First-principles data

1. W(110), with half a layer of O in threefold hollows (2×1), (dimethylamino)trimethylsilane adsorbed, 1.13 nm² cell: r2SCAN+rVV10 nearest-neighbour distance from the molecule's H to surface W 2.93 Å, adsorbate net charge from Bader analysis 0.07 e